amorphous Al2O3 surface with an OH density of 7.2 nm⁻², reaction C4H11O3Si* + H2 → Si(nBu)(OH)3 + H* at a full inhibitor layer of butyltrihydroxysilane (bound by Si(nBu)(OH)3 + OH* → SiC4H11O3* + H2O; 3.6 per nm²), A = 1.11 nm², P = 10 Pa / transition-state theory on rev-vdW-DF2//r2SCAN+rVV10 (remark: r2SCAN+rVV10 missed its lab check on layers' densities and losses; one patch of a glass that a learned potential made; the slab has a lower form) / log10 of the site-normalised net rate (s⁻¹) at 150 °C, parallel reactions not considered: -24.7 / log10 of the site-normalised net rate (s⁻¹) at 250 °C, parallel reactions not considered: -19.6 / log10 of the site-normalised net rate (s⁻¹) at 350 °C, parallel reactions not considered: -16.2 / log10 of the site-normalised net rate (s⁻¹) at 450 °C, parallel reactions not considered: -13.7
amorphous SiO2 surface with an OH density of 4.1 nm⁻², reaction O-H* + Ru(EtCp)2 → O-Ru(EtCp)* + EtCpH (Ru(EtCp)2 = bis(ethylcyclopentadienyl)ruthenium) at a full inhibitor layer of benzotriazole (bound by benzotriazole + OH* → C6H4N3* + H2O; 2.1 per nm²), A = 1.45 nm², P = 10 Pa / transition-state theory on HSE06-D3(BJ)//r2SCAN+rVV10 (remark: not checked against measurements; one patch of a glass that a learned potential made; the separated products may be too high; the slab has a lower form; with estimated vibrations) / log10 of the desorption rate constant of the gaseous product in s⁻¹ at 250 °C: 11.1
amorphous HfO2 surface with an OH density of 6.7 nm⁻², reaction C2H5S* + H2O → EtSH + OH* at a full inhibitor layer of ethanethiol (bound by EtSH + OH* → C2H5S* + H2O; 3.3 per nm²), A = 1.19 nm², P = 10 Pa / transition-state theory on r2SCAN+rVV10 (remark: this method missed its lab check on layers' densities and losses; one patch of a glass that a learned potential made; the reference surface relaxed to a lower form) / Arrhenius activation energy of the gaseous product's desorption step, 250 °C: 0.58 eV / log10(ν_des / s⁻¹) of the gaseous product at 250 °C: 17.1 / log10 of the desorption rate constant of the gaseous product in s⁻¹ at 250 °C: 11.5
pristine Cu(111), RuO4 adsorbed on a full inhibitor layer of thiophene (bound by thiophene → C4H3S* + ½ H2; 4.7 per nm²), less one molecule per cell,, surface cell area 1.48 nm² / r2SCAN+rVV10 / closest approach of the molecule's O to any surface Cu atom: 1.93 Å / z-position of the precursor Ru relative to the top heavy atom of the undisturbed layer: -1.7 Å / adsorbate net charge from Bader analysis: -2.12 e
clean TiN(100), reaction [C4H9S]* + TiI4 → I* + [C4H9S]TiI3 at a full inhibitor layer of butanethiol (bound by BuSH → C4H9S* + ½ H2; 5.6 per nm²), surface cell area 1.78 nm² / rev-vdW-DF2//r2SCAN+rVV10 (remark: not checked against measurements; its electronic state is in doubt; the reference layer relaxed to a lower form; the top may be a constrained point on the way into the layer) / ETS relative to the separated reactants: 3.76 eV
pristine Ru(0001), (cyclopentadienyl)tris(dimethylamido)hafnium adsorbed on a full inhibitor layer of butyl(dimethylamino)dimethylsilane (bound by SiMe2(nBu)(NMe2) → SiC8H20N* + ½ H2; 1.9 per nm²), less one molecule per cell,, A = 1.57 nm², P = 10 Pa / transition-state theory on optB88-vdW//r2SCAN+rVV10 (remark: not checked against measurements; with estimated vibrations) / log₁₀ of the equilibrium fractional surface coverage of the undissociated molecule at 250 °C, reactions excluded: -2.0
pristine W(110), reaction SiH(NMe2)3 → SiH(NMe2)2* + NMe2* (SiH(NMe2)3 = tris(dimethylamino)silane) at a full inhibitor layer of butanethiol (bound by BuSH → C4H9S* + ½ H2; 6.1 per nm²), less one molecule per cell,, surface cell area 1.48 nm² / optB88-vdW//r2SCAN+rVV10 (remark: not checked against measurements; from a constrained structure, not a true saddle; the inhibitors move aside, over an unknown barrier; the reference layer relaxed to a lower form) / ETS relative to the separated reactants: 4.26 eV / activation energy Ea referenced to the adsorbed state: 5.02 eV / transition-state destabilization by the inhibitor (positive if raised), inhibited minus uninhibited surface at their respective best sites: 5.88 eV
amorphous TiO2 slab with a surface OH density of 4.1 nm⁻² after a single ligand exchange between (NtBu)2(NMe2)2Mo and O-H* giving O-Mo(NtBu)2(NMe2)* and Me2NH, reaction Mo(NtBu)2(NMe2)* + H2 → MoH(NtBu)(NHtBu)(NMe2)* (with further changes of bonds), surface cell area 1.46 nm² / r2SCAN+rVV10 (remark: one patch of a glass that a learned potential made; other bonds change too; the precursor's own reaction is doubtful) / QTAIM charge of the reacting Mo atom at the transition state: 2.32 e / QTAIM charge of the reacting N atom at the transition state: -1.11 e